DFT results

junction between Hg0.0625Mg0.9375Se0.625Te0.375 and Al0.625Ga0.375P0.0625Sb0.9375 on a (110) GaSb substrate
functional: HSE06+SOC
hole barrier from the first layer into the second: -1.551 eV
calculated first layer's gap: 2.663 eV
calculated second layer's gap: 1.327 eV

zinc indium telluride (100)/arsenic pentoxide (100) interface
functional: r²SCAN+rVV10
work of separation: 0.96 J/m²
shortest distance across: 1.96 Å
interface dipole: -0.89 eV

BePd in contact with 3C-SiC(110)
functional: r²SCAN
interface energy: 2.55 J/m²

strontium dialuminate (001)/copper indium telluride (110) interface
functional: r²SCAN+rVV10
work of separation: 0.65 J/m²
shortest distance across: 2.12 Å
interface dipole: 0.00 eV

P-3m1 Ag2BaS2(0001) on P42/mnm GeO2(100)
functional: r²SCAN+rVV10
work of separation: 0.42 J/m²
shortest distance across: 2.52 Å
interface dipole: -0.74 eV

TaNi2(001)/lead selenide (100) interface
functional: r²SCAN+rVV10
remark: this method failed a lab check: work of separation
work of separation: 1.99 J/m²

crystalline HfYN2 on top of hafnium silicate
functional: r²SCAN
remark: a learned potential made the glass
work function of the parted electrode: 2.431 eV
unrelaxed work of separation: 1.813 J/m²

Pm-3m YPt3(100) on Pnma MgB4(101)
functional: r²SCAN+rVV10
shortest distance across: 2.07 Å
interface dipole: 2.03 eV